crystal & case & theory & remark & result \\
\hline
otherwise H-covered diamond(111) & reaction H(g) + CH3* → CH4(g) (abstraction by a radical) at a surface C atom, a neighbouring C bears H, 0.88 nm² cell & transition-state theory on rev-vdW-DF2//r2SCAN+rVV10 & r2SCAN+rVV10 missed its lab check on barriers & common logarithm of the barrier-crossing frequency per free site, in s⁻¹, from the gas at 1 Torr and 700 °C 0.7; common logarithm of the barrier-crossing frequency per free site, in s⁻¹, from the gas at 1 Torr and 900 °C 1.6; common logarithm of the barrier-crossing frequency per free site, in s⁻¹, from the gas at 1 Torr and 1100 °C 2.2 \\
regular Si-Si bond with added H and F near the interface of Si4O5N2 on Si(001) & 1.0 Å from interface 1 on the Si side & HSE06 & one site in one model; this method missed its lab check & ε(+2/0) − E_VBM, Si 0.05 eV \\